Simulation summary

Calculations on HfTa₃Al₂C₂ (space group P3m1) with MACE-MPA-0 (machine-learned potential) yield a lowest zone-center optical phonon frequency (negative if imaginary) of 56.03 1/cm.

With DFT (PBEsol), we obtain for CaYScTe2Se2 (space group P2/m) a cell volume per atom of 28.6 Å³ per atom.